distrontium silicate (Sr2SiO4) (P2_1/m, #11); r2SCAN meta-GGA; bulk modulus 68 GPa
Ca4AuIn (P2_1/m, #11); r2SCAN meta-GGA; Au 5d PDOS per atom integrated over occupied states 9.9; barycentre of the filled part of the Au 5d band referenced to the Fermi energy -4.80 eV; In 5s PDOS per atom integrated over occupied states 1.7; barycentre of the filled part of the In 5s band referenced to the Fermi energy -5.10 eV; In 5p PDOS per atom integrated over occupied states 3.6; barycentre of the filled part of the In 5p band referenced to the Fermi energy -1.05 eV
La2Ni3P4 (P-4m2, #115); r2SCAN meta-GGA; bare Drude plasma energy 3.34 eV; minimum unscreened ħω_p over polarizations 2.51 eV; first (lowest) plasmon energy 16.25 eV; solar-weighted absorptance of an optically thick sample 53 %; visible light transmission (VLT) through a 10 nm film 32 %; width of the hyperbolic region 0.00 eV
Ag6MgBr8 (Fm-3m, #225); r²SCAN+rVV10; E_hull 11 meV atom⁻¹; cohesion energy 2.86 eV per atom; mass density 5.84 g/cm3
Sc2OsTl (P4/mmm, #123); r2SCAN meta-GGA; interband imaginary permittivity ε″ at 3 eV 18; interband imaginary permittivity ε″ at 5 eV 10
TlMoBr6 (P-1); r²SCAN+U+rVV10; E_hull 53 meV atom⁻¹; mass density 5.53 g/cm3; formation energy with SOC -0.671 eV per atom
Na2HgGeS4 (I-4, #82); HSE06 hybrid DFT; computed band gap 2.94 eV
La2Pd6Ge (R-3m, #166); r2SCAN meta-GGA; Ge 4s PDOS per atom integrated over occupied states 1.3; barycentre of the filled part of the Ge 4s band referenced to the Fermi energy -9.62 eV; Ge 4p PDOS per atom integrated over occupied states 2.8; barycentre of the filled part of the Ge 4p band referenced to the Fermi energy -3.64 eV
ordered LaIn0.125Al0.875O3 (Pm-3m, #221); r²SCAN with spin–orbit coupling; VB spin splitting 0.00 meV; spin-splitting coefficient α_VB 0.00 eV Å; spin-splitting energy ΔE (CB) 0.00 meV; spin-splitting parameter α of the conduction band 0.00 eV Å
Pd4CuAu (P4/mmm, #123); r2SCAN meta-GGA; nearest-neighbour bond length d(Pd–Cu) 2.60 Å; nearest-neighbour Au–Au distance 2.78 Å; nearest-neighbour Pd–Pd distance 2.78 Å
LuCr2Si2 (I4/mmm, #139); r2SCAN meta-GGA; perceptual lightness L* 76; CIELAB a* 2; b* (CIELAB color) 9; CIELAB chroma C* 9
SrPdPtBi2 (P2_1/m, #11); r²SCAN+rVV10; reflectivity at 450 nm 36 %; reflectivity at 550 nm 44 %; reflectivity at 633 nm 53 %; reflectivity at 650 nm 55 %
Nb3Te2 (P2_1/m, #11); r2SCAN meta-GGA; small-sphere absorption in water over the 400–700 nm range 13 μm²/μm³; small-sphere absorption in water over the 700–1350 nm range 5.1 μm²/μm³
Li3YPu2S6 (C2/m, #12); r2SCAN meta-GGA; net magnetic moment μ 0.00 Bohr magnetons per atom
Ti3CSe (Cmcm, #63); r2SCAN meta-GGA; (ρλ)_max (worst transport axis) 38.8 ×10⁻¹⁶ Ω m²
Rb3DyY2Se6 (C2/m, #12); r²SCAN+rVV10 shifted to the HSE06 gap (remark: 4f levels left out); photon energy hν at the 1 per micron onset of direct absorption 3.55 eV; computed energy difference ΔE (absorption onset minus band gap) 0.80 eV; photon energy hν at the 10 per micron onset of direct absorption 3.62 eV; direct optical absorption coefficient α at λ = 589 nm 0.00 per μm; theoretical maximum power conversion efficiency of a 0.5 μm thick solar cell from direct absorption 0.8 %
Ru2O5 (C2/m, #12); r2SCAN meta-GGA; ⟨V_Bader⟩(Ru) 10.2 Å3; ⟨V_Bader⟩(O) 13.3 Å3
Pd3Cu2Si (Cmmm, #65); r2SCAN meta-GGA; Pd 4d PDOS per atom integrated over occupied states 9.4; barycentre of the filled part of the Pd 4d band referenced to the Fermi energy -3.69 eV; Cu 3d PDOS per atom integrated over occupied states 9.8; barycentre of the filled part of the Cu 3d band referenced to the Fermi energy -2.45 eV; Si 3p PDOS per atom integrated over occupied states 2.8; barycentre of the filled part of the Si 3p band referenced to the Fermi energy -4.99 eV
HfIr6Al5 (Immm, #71); r2SCAN meta-GGA; DOS at E_F with SOC 0.25 per eV per atom; atomization energy per atom with SOC 6.18 eV per atom
V4MoRu3 (Pmmm); r2SCAN meta-GGA; modulus of elasticity in shear 110 GPa; elastic modulus (E) 289 GPa; Poisson's ratio ν 0.31; mass density 9.21 g/cm3; bulk modulus 254 GPa; universal anisotropic index 0.06
CaMg5(CO3)(PO4)3(OH) (P-1); r²SCAN+rVV10; E_hull 0.0 meV atom⁻¹; cohesion energy 5.62 eV per atom; mass density 3.06 g/cm3 [measured: density = 3.01 g/cm³ (heneuite, calculated from X-ray cell)]
Sr3Pb3Cu3O8Cl (Pm, #6); r²SCAN+rVV10; DOS at E_F with SOC 0.06 per eV per atom
LaYGa4 (P6/mmm); r2SCAN meta-GGA; formation energy from the elements -0.79 eV per atom
YNi3ZnB (P6/mmm, #191); r2SCAN meta-GGA; magnitude of C_Q(B) 0.230 MHz; B NQR frequency ν_NQR (highest line) 0.115 MHz
ordered Hf0.5Zr0.5Pd2Ga (P-6m2, #187); r2SCAN meta-GGA; ħω_p 4.63 eV; r.m.s. Fermi speed 4.82 ×10⁵ m/s; ρλ 12.4 ×10⁻¹⁶ Ω m²; minimum plasma frequency 3.49 eV; maximum plasma energy ħω_p 5.11 eV; resistivity–mean free path product along the best axis 10.7 ×10⁻¹⁶ Ω m²
Ru2GaSn (Fm-3m, #225); r2SCAN meta-GGA; g(E_F) 0.31 per eV per atom
ScNiIr2 (P4/mmm, #123); r2SCAN meta-GGA; formation energy from the elements -0.56 eV per atom
Ba3ScIr2O9 (P-3m1); r2SCAN meta-GGA; g(E_F) 0.22 per eV per atom
rubidium lutetium double phosphate (Rb3Lu(PO4)2) (P-3m1, #164); r²SCAN shifted to the HSE06 gap; photon energy hν at the 1 per micron onset of direct absorption 7.54 eV; computed energy difference ΔE (absorption onset minus band gap) 0.99 eV; photon energy hν at the 10 per micron onset of direct absorption 7.92 eV; direct optical absorption coefficient α at λ = 589 nm 0.00 per μm; theoretical maximum power conversion efficiency of a 0.5 μm thick solar cell from direct absorption 0.0 %
CsCdAsBr6 (P312); r²SCAN+rVV10; ⟨V_Bader⟩(Cs) 39.5 Å3; ⟨V_Bader⟩(Cd) 16.9 Å3; ⟨V_Bader⟩(As) 15.9 Å3; ⟨V_Bader⟩(Br) 38.4 Å3
C2H4N4O (P21/c); r²SCAN+rVV10; ⟨V_Bader⟩(C) 6.5 Å3; ⟨V_Bader⟩(H) 4.3 Å3; ⟨V_Bader⟩(O) 17.1 Å3; ⟨V_Bader⟩(N) 13.8 Å3
CaRuRhGe2 (I-4m2, #119); r2SCAN meta-GGA; perceptual lightness L* 73; CIELAB a* 4; b* (CIELAB color) 1; CIELAB chroma C* 5